Simulation summary

r2SCAN run on Li3Ta8Ru3Ir5Sn3Ge5 (10-11) surface (R3m, #160) (remark: may be polar) finished: surface energy = 2.0 J m⁻²
r2SCAN+rVV10 run on CuAlSi2P4 (103) surface (I-4, #82) (remark: may be polar) finished: surface energy = 1.3 J m⁻²
r2SCAN run on Mn4FeGe3 (2-1-12) surface (P-31m, #162) finished: surface energy = 1.3 J m⁻²
r2SCAN run on Zn3Ga2Sn2SiN8 (130) surface (Pc, #7) (remark: may be polar) finished: surface energy = 1.8 J m⁻²
r2SCAN run on RuSi2 (C2/m), (100) surface finished: surface energy = 1.8 J m⁻²
r2SCAN run on WMoO6 (11-21) surface (P3, #143) (remark: may be polar) finished: surface energy = 0.8 J m⁻²
r2SCAN run on Mo2IrPt (001) surface (Pmma, #51) finished: surface energy = 2.3 J m⁻²
r2SCAN run on PtGa3 (010) surface (Cmcm, #63) (remark: perhaps lowered by a distortion) finished: surface energy = 0.7 J m⁻²
r2SCAN run on CaYGaGeO6 (111) surface (Pm, #6) finished: surface energy = 1.4 J m⁻²
r2SCAN+D4 run on YCuI4 (001) surface (P4/nbm, #125) finished: surface energy = 0.1 J m⁻²
r2SCAN+rVV10 run on ZnAlAsS (R3m), (11-20) surface finished: surface energy = 0.8 J m⁻²
r2SCAN+rVV10 run on Rb2PtTe2 (110) surface (Immm, #71) finished: surface energy = 0.3 J m⁻²
r2SCAN+rVV10 run on Sr16Ge3As2Te7 (P1), (10-3) surface (remark: may be polar) finished: surface energy = 0.7 J m⁻²
r2SCAN+rVV10 run on Ta2RuOs (Fm-3m), (111) surface finished: surface energy = 2.9 J m⁻²
r2SCAN+rVV10 run on KLiAgSbS4 (10-12) surface (P31, #144) (remark: perhaps lowered by a distortion) finished: surface energy = 0.4 J m⁻²
r2SCAN run on Ba3Pd2 (001) surface (C2/m, #12) finished: surface energy = 0.3 J m⁻²
r2SCAN run on In2GaN3 (110) surface (Cmc21, #36) finished: surface energy = 1.6 J m⁻²
PBEsol run on HfCu (P4/nmm), (102) surface finished: surface energy = 2.0 J m⁻²
r2SCAN run on Sc3HfSiO4(AsO4)3 (P-4m2), (210) surface finished: surface energy = 1.0 J m⁻²
r2SCAN+rVV10 run on Ga2GeSiSe2 (R-3m), (0001) surface finished: surface energy = 0.1 J m⁻²
r2SCAN+rVV10 run on cotunnite-type calcium fluoride (102) surface finished: surface energy = 0.9 J m⁻² [measured: CaF2 (Fm-3m): surface energy = 0.45 J/m² (298 K)]
r2SCAN run on LaZn3As3 (0001) surface (P-3m1, #164) finished: surface energy = 0.2 J m⁻²
r2SCAN run on Hf5Ge3 (0001) surface (P63/mcm, #193) finished: surface energy = 1.9 J m⁻²
PBEsol run on Ti3C (10-16) surface (P-3m1, #164) finished: surface energy = 2.1 J m⁻²